{"formula": "H/Si(110) (initially one H atop each surface Si) with 2.4 × 10¹⁴ cm⁻² of added HCl", "case": "recoil ejection of Cl from the surface, 9.322 eV primary knock-on atom Cl, 1.01 Å deeper than the outermost atom, 1 Cl–Si bond to the slab, directed along the normal toward vacuum, 1.25 nm² cell, 0 K, one simulation", "xc": "r²SCAN molecular dynamics", "E_kin,⊥ of the Cl atom at 61.87 fs [eV]": 3.04, "E_kin,⊥ of the Cl atom at 74.31 fs [eV]": 2.26, "E_kin,⊥ of the Cl atom at 89.17 fs [eV]": 1.73, "E_kin,⊥ of the Cl atom at 106.77 fs [eV]": 1.36, "E_kin,⊥ of the Cl atom at 126.57 fs [eV]": 1.18}